Calculated properties

CsSmZnTe3 (Cmcm) was studied in HSE06 (remark: 4f levels left out), where its calculated band gap equals 2.1 eV.
RbAlSi (C2/m) was studied in HSE06, where its calculated band gap equals 1.0 eV.
CsCr5Te8 (C2/m) was studied in r2SCAN, where its calculated band gap equals 0.0 eV.
CoAlO2(OH)2 (Pmc21) was studied in HSE06, where its calculated band gap equals 3.6 eV.